Calculated properties

Crystal; Case; Functional; Remark; Result
dissociative electron attachment to gas-phase C₂HF₃ producing CF₂⁻ and CHF; parent molecule: trifluoroethylene; r2SCAN-D4//ωB97X-D3(BJ); not checked against measurements; thermochemical threshold at 0 K 4.40 eV
β-Si₃N₄; lead dopant on a silicon site, spin-polarized, total moment 0 μB at charge state 0 and 1 μB at charge state -1; HSE; "one charge is never the lowest (negative U); such energies were too low in their lab check"; "vertical photoluminescence energy for electron capture at charge 0 0.81 eV; vertical excitation energy from the defect level to the CBM, initial charge state -1 2.77 eV; vertical emission energy for radiative capture of a hole by the defect in charge state -1 3.00 eV; Franck-Condon photoionization energy for hole release from charge 0 4.96 eV"